DFT results

* Mg2ZnCd3O6 (P1, triclinic): GGA-PBEsol bulk modulus B0 114 GPa
* MgHfIrTl (F-43m, cubic): HSE bulk modulus B0 146 GPa
* VCo3Te4 (P-43m, cubic): HSE bulk modulus B0 46 GPa
* W2RhAg (I4/mmm, tetragonal): MACE-MPA-0 (machine-learned potential) bulk modulus B0 267 GPa
* TiRuAl5 (P4/mmm, tetragonal): GGA-PBEsol bulk modulus B0 121 GPa
* Sc5YN6 (P2/m, monoclinic): GGA-PBEsol bulk modulus B0 203 GPa
* CaFe2SiP (I4mm, tetragonal): GGA-PBEsol bulk modulus B0 121 GPa
* Zr4InGeN2 (P-6m2, hexagonal): GGA-PBEsol bulk modulus B0 155 GPa